First-principles data

| formula | space group | theory | lowest optical phonon at the zone centre (negative if imaginary) [cm⁻¹] |
|---|---|---|---|
| Zn3HgS2Se2 | R3m | DFT (PBEsol) | 28.59 |
| Zn5Se2Te3 | R3m | DFT (PBEsol) | 31.08 |